DFT results

With PBEsol, we obtain for a SnS-type SnGeSeTe monolayer in which Ge and Se sit on the upper side and Sn and Te on the lower side (in a form that is relaxed from a start with the two planes slid opposite ways, and the metals close together between the chalcogens, on the polar form's lattice) (remark: not checked against measurements; the gap closes away from the polar form, so it's sensitive to the k-mesh) an energy relative to the polar form of -66.27 meV per 4-atom cell.